Compound & Symmetry & System & Functional & Remark & Result \\
\hline
(0001) plane of low quartz (α-SiO$_{2}$) with a silanol number of 9.7 OH/nm² (all geminal) & - & ordered monolayer of the aminosilane C22H49NSi (O-H* + R-SiMe2(NMe2) → O-SiMe2R* + HNMe2, R = octadecyl) & BEEF-vdW on rev-vdW-DF2 geometries & not checked against measurements; a small difference, which magnifies errors & grafting energy per additional molecule between grafting densities of 2.44 and 3.25 nm⁻² (negative = favourable) 0.4 eV \\
thermal ALD of Co on Co(0001) from Co(tmeda)Cl2, then NH3 & - & doses: 10 Pa for 2 s then 100 Pa for 10 s, with 5 s purges, tmeda: tetramethylethylenediamine & a mean-field microkinetic model on rev-vdW-DF2 (worse than guessing on published processes) & this model missed its lab check; depends on steps whose barriers are unknown; the model has no sink for the precursor's carbon, so any that stays limits growth; no growth of Co, with solid CoN (which is unstable to its elements at 300 °C, and so stands for an impure film) favoured; that may be false, as this functional puts deposition too far uphill & net Co deposition per ALD cycle at 200 °C 0.00 atoms/nm² \\
W adatom on Zr(0001) & - & - & transition-state theory on r2SCAN+rVV10 with PBEsol's prefactor & this method missed its lab check on barriers; the program warned about an electronic state; functionals disagree on its spin; the slab's magnetism may be an artefact; the prefactor is assumed, and may be tenfold off & adatom-surface atom exchange rate per path at 25 °C 44000 s⁻¹; adatom-surface atom exchange rate per path at 100 °C 1.5e+06 s⁻¹; adatom-surface atom exchange rate per path at 250 °C 8.2e+07 s⁻¹; adatom-surface atom exchange rate per path at 400 °C 7.6e+08 s⁻¹ \\
free-standing Hf$_{0.5}$Zr$_{0.5}$O$_{2}$ slab (parent phase: monoclinic P21/c, orientation: ($\bar{1}$11), cation layers: 6) & - & Hf and Zr in alternate planes, with 2 H2O taken up on each face, doped with 1 Sr for Hf and 1 O vacancy per 44 Å² cell, dopants in the outermost cation layer at the face with the higher vacuum level before doping & PBEsol on r2SCAN+rVV10 geometries & not checked against measurements & E$_{sol}$ (from rock-salt SrO, releasing m-HfO$_{2}$) -0.474 eV per Sr \\
Ta & Im-3m & Ni on Ta's site at the 1/2⟨111⟩ screw dislocation, Burgers vector 1/2⟨111⟩, line along ⟨111⟩, one defect per 8.5 Å of line & PBEsol & - & nearest-neighbor distance of Ni at the dislocation core 2.61 Å; Löwdin charge on Ni at the dislocation core 0.49 e; lowest-energy site to core center distance 3.1 Å; excess Voronoi volume of its most stable site in the clean dislocation core 0.6 % \\
free-standing Hf$_{0.5}$Zr$_{0.5}$O$_{2}$ slab (parent phase: polar orthorhombic Pca21, orientation: (010), cation layers: 6) & - & polar axis c, Hf and Zr in alternate planes, with 1 HCl taken up on each face per 27 Å² cell & HSE06 on r2SCAN+rVV10 geometries & not checked against measurements; the bare film is only metastable; sensitive to the arrangement of H & IE shift vs. bare film (from bulk E$_{v}$, avg. of both faces) 0.57 eV \\
F in hcp Ru at the symmetric tilt grain boundary with boundary plane (20$\bar{2}$1) and rotation axis [1$\bar{2}$10] & - & substituting on the most open Ru site, one solute atom per 0.72 nm² & r2SCAN & this method missed its lab check & E$_{seg}$ vs. substitutional solute in bulk Ru (E$_{seg}$ < 0: segregation favored) -1.01 eV \\
gas-phase formation of CrO$_{2}$(SiCl$_{3}$)Cl and HCl from CrO$_{2}$Cl$_{2}$ and SiHCl$_{3}$ by silylation & - & - & r2SCAN-D4//ωB97X-D3(BJ) & not checked against measurements; a species has a lower, rearranged form & enthalpy change from reactants to products at 298 K 73.9 kJ mol⁻¹ \\
pre-reaction complex of the gas-phase protolysis Ti(CH$_{3}$)(NH$_{2}$)Cl$_{2}$ + NH$_{3}$ → Ti(CH$_{3}$)(NH$_{2}$)$_{2}$Cl + HCl & - & singlet & ωB97X-D3(BJ) & - & hydrogen–chlorine distance for the bond that the reaction forms 2.93 Å; Mayer bond order of the new H–Cl bond made by the reaction 0.00 \\
a-InGaZnO (In:Ga:Zn = 2:1:3) & - & Ga atom (bonded to 4 O at 1.81 to 1.89 Å), defect-free, quenched sample 4 & LAK on r2SCAN geometries & such values missed their lab check; a learned potential made the glass & ⁷¹Ga quadrupole coupling constant (C_Q) 15.3 MHz \\
OH adsorbed on F-terminated Si(111), with one F on each top Si atom & - & coverage 0.87 per nm², intact & RPBE-D3//r2SCAN+rVV10 & not checked against measurements; an idealized termination; a bond of the surface opens & adsorption energy (negative if bound) -2.29 eV \\
beta-Ga$_{2}$O$_{3}$ & C2/m & Hf atom occupying a Ga lattice site complexed with a Li atom occupying a Ga lattice site (Hf$_{\mathrm{Ga}}$–Li$_{\mathrm{Ga}}$), charge 0, spin 1/2, on the Ga site with 6 O at a mean 2.00 Å and the Ga site with 6 O at a mean 2.00 Å, about C1 symmetry, nucleus: Ga with 4 O at 1.80 to 1.88 Å, 3.3 Å from the atom with the most spin & HSE06 & the isotropic part lacks core polarization & smallest-magnitude principal value of the ⁶⁹Ga hyperfine tensor -5.08 MHz; intermediate-magnitude principal value of the ⁶⁹Ga hyperfine tensor -6.32 MHz; gallium-69 hyperfine parameter along the principal axis of strongest coupling -6.63 MHz \\
baddeleyite-type HfO$_{2}$ & - & Lu atom occupying a Hf lattice site complexed with a Sn atom occupying a Hf lattice site (Lu$_{\mathrm{Hf}}$–Sn$_{\mathrm{Hf}}$), charge -1, atom: Sn with 7 O at 2.00 to 2.52 Å, part of the defect & PBEsol ΔSCF on r2SCAN geometries & such values missed their lab check, which had only other elements & Sn 3d core-level binding energy shift relative to substitutional Sn on the Hf site in charge state 0 -0.25 eV \\
Si2N2O & Cmc21 & Ni on Si's site, charge -2, spin 1, about C1 symmetry, nucleus: Si with 1 O at 1.57 Å and 3 N at 1.74 to 1.75 Å, 3.06 Å from the atom with the most spin & PBEsol on HSE06 geometries & the isotropic part lacks core polarization & isotropic part of the ²⁹Si hyperfine tensor -11.0 MHz; ²⁹Si anisotropic hyperfine parameter b (with A∥ = a + 2b) -1.00 MHz \\
bare, unpassivated (110) NiAl & - & Nb atom (bonded to 5 Cl, and to Ni of the surface) of intact adsorbed NbCl5, coverage 1.08 per nm² & PBEsol ΔSCF on r2SCAN+rVV10 geometries & not checked against measurements; about the mean of a spin-split line; less sure for a transition metal in a compound & work-function-corrected Nb 3d5/2 binding energy shift vs. Nb with 5 bonded Cl neighbours in NbCl$_{5}$ vapour (Φ of the adsorbate-free surface added) -5.22 eV \\
addition reaction WOF$_{4}$ + N$_{2}$H$_{4}$ → W(NH$_{2}$NH)(OH)F$_{4}$ in the gas phase & - & - & ωB97X-D3(BJ) & - & d(H–N) of the broken bond in the product 3.37 Å; Mayer bond order between the newly bonded W and N atoms in the product 1.58; Mayer bond order between the newly bonded H and O atoms in the product 0.94 \\